{"formula": "BaMg2P2", "sg": "I4/mmm", "xc": "r2SCAN", "m*_DOS (electrons) [m_e]": 0.34, "effective density of states at the conduction band edge at 300 K [cm^-3]": 4.9e+18, "gap to the next-higher conduction band [eV]": 0.10, "hole mass [m_e]": 0.60, "density of states effective mass of holes [m_e]": 1.6, "effective density of states in the valence band at 300 K [cm^-3]": 5.2e+19}
{"formula": "Ga2VI8", "sg": "C2/m", "xc": "r2SCAN+U+rVV10", "m*_DOS (electrons) [m_e]": 1.0, "effective density of states at the conduction band edge at 300 K [cm^-3]": 2.6e+19, "energy separation to the next conduction band of the same spin [eV]": 0.44, "hole mass [m_e]": 6.1, "density of states effective mass of holes [m_e]": 4.8, "effective density of states in the valence band at 300 K [cm^-3]": 2.6e+20}